Simulation summary

transition-state theory on ωB97M-V//r2SCAN+rVV10 predicts that trimethylaluminium adsorbed on a full inhibitor layer of (dimethylamino)trimethylsilane (bound by SiMe3(NMe2) + H* → SiC3H9* + C2H7N; 2.8 per nm²) on a-SiO2 (4.1 OH/nm²) (at a gas pressure of 10 Pa, in a 1.45 nm² simulation cell) (remark: not checked against measurements; one patch of a glass that a learned potential made; the slab has a lower form; with estimated vibrations) has a log10(θ) at adsorption-desorption equilibrium for the intact molecule, 250 °C, reactions ignored of -6.6.
transition-state theory on r2SCAN+rVV10 predicts that RuO4 adsorbed on a full inhibitor layer of butylphosphonic acid (bound by BuPO3H2 → PC4H10O3* + ½ H2; 5.7 per nm²) on clean Ru(0001) surface (at a gas pressure of 10 Pa, in a 1.57 nm² simulation cell) (remark: not checked against measurements; each molecule is taken to wait as the bound ion; the adsorbed precursor is ionized, so this holds only at about one per cell; the reference layer relaxed to a lower form; with estimated vibrations) has a log10(θ) at adsorption-desorption equilibrium for the intact molecule, 250 °C, reactions ignored of -1.3.
transition-state theory on optB88-vdW//r2SCAN+rVV10 predicts that SiH3(NSi2H6) adsorbed on clean W(110) surface (at a gas pressure of 10 Pa, in a 1.13 nm² simulation cell) (remark: not checked against measurements) has a log10(θ) at adsorption-desorption equilibrium for the intact molecule, 250 °C, reactions ignored of 0.0.
transition-state theory on rev-vdW-DF2//r2SCAN+rVV10 predicts that FC6H4NH2 adsorbed on bare Mo(110) (1.12 nm² cell, gas at 10 Pa) (remark: this method missed its lab check on desorption) has a log10(θ) at adsorption-desorption equilibrium for the intact molecule, 250 °C, reactions ignored of 0.0.
transition-state theory on HSE06-D3(BJ)//r2SCAN+rVV10 predicts that dichlorobis(cyclopentadienyl)hafnium adsorbed on W native oxide, modeled as a-WO3 with 4.1 OH/nm² (at a gas pressure of 10 Pa, in a 1.46 nm² simulation cell) (remark: not checked against measurements; one patch of a glass that a learned potential made) has a log10(θ) at adsorption-desorption equilibrium for the intact molecule, 250 °C, reactions ignored of -2.8.
transition-state theory on optB88-vdW//r2SCAN+rVV10 predicts that Mo(C6H6)2 adsorbed on a full inhibitor layer of bis(dimethylamino)dimethylsilane (bound by SiMe2(NMe2)2 → SiC4H12N* + C2H6N*; 1.1 per nm²), less one molecule per cell, on bare TiN(100) (1.78 nm² cell, gas at 10 Pa) (remark: not checked against measurements; a structure isn't fully relaxed; its electronic state is in doubt; with estimated vibrations) has a log10(θ) at adsorption-desorption equilibrium for the intact molecule, 250 °C, reactions ignored of -3.6.
transition-state theory on ωB97M-V//r2SCAN+rVV10 gives bis(ethylcyclopentadienyl)ruthenium adsorbed on a full inhibitor layer of acetylacetone (enol) (bound by Hacac + OH* → C5H7O2* + H2O; 3.6 per nm²), less one molecule per cell, on a-Al2O3 (7.2 OH/nm²) (at a gas pressure of 10 Pa, in a 1.11 nm² simulation cell) (remark: not checked against measurements; one patch of a glass that a learned potential made; the slab has a lower form; with estimated vibrations) a log10(θ) at adsorption-desorption equilibrium for the intact molecule, 250 °C, reactions ignored of -6.8.
transition-state theory on ωB97M-V//r2SCAN+rVV10 gives trichloro(cyclopentadienyl)hafnium adsorbed on a full inhibitor layer of acetic acid (bound by AcOH + NH2* → C2H3O2* + NH3; 4.3 per nm²), less one molecule per cell, on amorphous Si3N4 with surface densities of 4.3 NH2 and 4.3 NH per nm² (at a gas pressure of 10 Pa, in a 1.16 nm² simulation cell) (remark: not checked against measurements; one patch of a glass that a learned potential made; the slab has a lower form; with estimated vibrations) a log10(θ) at adsorption-desorption equilibrium for the intact molecule, 250 °C, reactions ignored of 0.0.
transition-state theory on rev-vdW-DF2//r2SCAN+rVV10 predicts that tricarbonyl(2,3-dimethylbutadiene)ruthenium adsorbed on amorphous HfO2 with 6.7 OH per nm² (1.19 nm² cell, gas at 10 Pa) (remark: not checked against measurements; one patch of a glass that a learned potential made) has a log10(θ) at adsorption-desorption equilibrium for the intact molecule, 250 °C, reactions ignored of -6.9.
transition-state theory on rev-vdW-DF2//r2SCAN+rVV10 predicts that SiH3(NSi2H6) adsorbed on clean Cu(111) surface (at a gas pressure of 10 Pa, in a 0.88 nm² simulation cell) (remark: this method missed its lab check on desorption) has a log10(θ) at adsorption-desorption equilibrium for the intact molecule, 250 °C, reactions ignored of -8.6.